DFT results

revTPSS run on SiSn (P63/mmc) (remark: doubtful: it includes the strain energy of another functional's geometry) finished: structural energy difference relative to the P3̄m1 form = 59.00 meV per atom
PET-OMat-S (machine-learned potential) run on Bi1 Te1 (P6₃/mmc), starting from the NiAs-type structure (remark: doubtful: it includes the strain energy of another functional's geometry) finished: structural energy difference relative to the P3̄m1 form = 164.7 meV per atom